DFT results

- rutile germania, ruthenium-for-germanium substitution, charge 0, spin 1, about D2h symmetry, nucleus: Ru with 6 O at 1.95 Å, part of the defect and with the most spin: hybrid DFT (HSE06) (remark: transition-metal guests' couplings missed their lab check; the orbital term is left out, and may be large) smallest-magnitude principal value of the ¹⁰¹Ru hyperfine tensor 41.3 MHz, principal ¹⁰¹Ru hyperfine coupling constant (intermediate in magnitude) 97.6 MHz, principal ¹⁰¹Ru hyperfine coupling constant (largest in magnitude) 98.4 MHz, core-polarisation contribution to the isotropic ¹⁰¹Ru hyperfine constant 21.3 MHz